Compound & Symmetry & Case & Functional & Remark & d$_{NN}$(Cu–C) [Å] & Cu–C distance to the 2nd nearest C atom [Å] & 3rd shortest Cu–C interatomic distance [Å] & Separation between copper and its 4th closest neighboring carbon atom [Å] & Separation between copper and its 5th closest neighboring carbon atom [Å] & Separation between copper and its 6th closest neighboring carbon atom [Å] \\
\hline
C (carbon) & Fd$\bar{3}$m & interstitial copper atom, electrically neutral, paramagnetic with 1 unpaired e⁻ & DFT (PBEsol) & rough, as its electronic state depends on the k-points & 1.67 & 1.72 & 1.75 & 1.77 & 1.81 & 1.87 \\